Calculated properties

wurtzite gallium nitride, Cd_Ga-Sc_Ga complex
functional: HSE
total magnetization for charge state q = 0: 1 μ_B
total magnetization for charge state q = -1: 0 μ_B